Calculations on the initial uptake of (2,4-dimethylpentadienyl)(ethylcyclopentadienyl)ruthenium after the inhibitor butanethiol (100 Pa; a full layer wherever it stays) on clean TiN(100) vs. a-SiO2 with 4.1 OH/nm² (gas-phase precursor at a pressure of 10 Pa) with transition-state theory on r²SCAN+rVV10 (no better than guessing on published processes) (remark: this method missed its lab check on sticking probabilities; first steps on ideal surfaces, not a film's selectivity; one patch of a glass that a learned potential made; the limits are for a further step that takes 1 s or no time; the slab has a lower form; this approach missed its lab check on selectivity; uptake on SiO2 is rough; uptake on TiN(100) is rough) yield a lower limit of log10 of the uptake rate on TiN(100) over that on SiO2 (150 °C) of -92.8 and a upper limit of log10 of the uptake rate on TiN(100) over that on SiO2 (150 °C) of -85.1.